DFT results

formula; space group; case; method; ΔEf [eV atom⁻¹]; expt.
CuCoO2; P63/mmc; no spin; r²SCAN+U; -1.06; -
Tl2Hg4GaCl9; P-1; -; HSEsol; -0.90; -
ReMnB₂ (rhenium manganese boride); Amm2; -; r²SCAN; -0.37; -
V₂Mo₂O₁₁ (vanadium molybdenum oxide); P1; -; r²SCAN+U; -2.06; -
Cu₃V₄WO₁₆ (copper vanadium tungsten oxide); P1̄; -; r²SCANh; -2.03; -
HgPt₂O₆ (mercury platinum oxide); Pnnm; -; r²SCAN; -0.32; -
Li₂Pd₂H₃ (lithium palladium hydride); Cmmm; -; r²SCAN; -0.39; -
HfTa₄Fe₆Sb₅ (hafnium tantalum iron antimonide); I4̄; -; r²SCAN; -0.13; -
Ba₃Hf₄Ta₄O₂₁ (barium hafnium tantalum oxide); P3c1; -; r²SCAN; -3.46; -
SnBrF; P2₁/c; -; r²SCAN; -1.64; -
Hf₆NbN₈ (hafnium niobium nitride); Fm3̄m; -; r²SCAN; -1.81; -
GeOCl2; Pna21; -; HSE; -1.27; -
Si₂P₂Se; Imm2; -; r²SCANh; -0.26; -
Ag₂AuRhS₄ (silver gold rhodium sulfide); Pbam; -; HSE; -0.31; -
Ga4SiO8; C2/m; -; r²SCAN; -2.24; -
MgCo₂O₄ (magnesium cobaltite); P2/m; -; r²SCAN; -1.75; -
Cs₂GeSbOS₃I; P2₁; -; r²SCAN+rVV10; -1.14; -
ZnIn₂SnP₄ (zinc indium tin phosphide); I4̄; -; r²SCAN+rVV10; -0.31; -
IBr (iodine bromide); Cmcm; ISPIN = 1; HSE06+D3; -0.06; IBr (Cmc21): formation enthalpy -2.5 kcal/mol, or -0.0542 eV/atom (from solid iodine and liquid bromine, calorimetry)
KZr₂SbSe₆; P3̄1m; -; r²SCAN; -1.29; -
CsBaVO4; P212121; -; r²SCAN; -2.86; -
NH₄LiZnBr₄; Pna2₁; -; r²SCAN; -0.92; -
AlVO₄ (aluminum orthovanadate); P1̄; -; r²SCAN+rVV10; -2.89; -
NaZnInMoN₄; Pc; -; HSE; -0.19; -
WSeS (tungsten sulfoselenide); P31m; -; r²SCAN+rVV10; -0.59; -
Bi₂Mn₂O₇ (bismuth manganese oxide); I4̄2d; -; r²SCAN+U; -1.61; -
Bi₃SbS₆; R3̄m; -; r²SCAN+rVV10; -0.38; -
Ta₂WCN₂; Amm2; -; r²SCAN; -0.85; -
TlTbTe₂ (thallium terbium telluride); R3̄m; -; r²SCAN+rVV10; -1.25; -
Zr₂NbBeB₅ (zirconium niobium beryllium boride); P3m1; -; r²SCAN; -0.90; -
TlSn₂Br₅ (thallium tin bromide); I4/mcm; -; r²SCAN; -0.89; -
Sc₃C₄ (scandium carbide); P4/m; -; r²SCAN; -0.51; -